Computed values

Within r2SCAN meta-GGA, rhombohedral BiLi2TlCl6 (space group R-3, #148) (under 0.5 GPa pressure) is found to have a mean atomic volume of 28.2 Å³/atom.